DFT results

| compound | space group | system | theory | remark | result |
|---|---|---|---|---|---|
| gold copper antimonide AuCuSb | Pmm2 | (010) surface, 6.3 Å thick film | r2SCAN+SOC | doubtful: it includes the strain energy of another functional's geometry | specific surface energy 0.7 J m-2 |
| hafnium platinum sulfide HfPtS4 | P2/m | 2D slab, layer number N = 1 | r2SCAN+D3(BJ) | - | a-axis length 3.581 angstrom; lattice parameter b 5.940 angstrom |